Formula  Case  Functional  Remark  Result
SiO2 on the polar faces of 4H-SiC  O atom (bonded to 1 C at 1.45 Å and 1 Si at 1.68 Å with an angle of 120°; 4.1 Å from the defect's centre; 0.5 Å into the amorphous SiO2 from the interface at the C face (000-1) of 4H-SiC) at an O vacancy (charge -1; spin moment 1 μB; 1.7 Å into the amorphous SiO2 from the interface at the C face (000-1) of 4H-SiC) in a stack  PBEsol ΔSCF on HSE06 geometries  atoms' shifts narrowly missed their lab check; one small model of the interface; the mean of any spin-split line  oxygen 1s binding energy minus its average over the interior of the amorphous SiO2 lacking the defect -0.78 eV
gas-phase dissociative electron attachment e⁻ + TaCpCl4 → TaCl4⁻ + Cp  -  r²SCAN-D4//ωB97X-D3(BJ)  not checked against measurements; a ground state's spin is unsure  thermodynamic energy threshold E_thr at 0 K 1.04 eV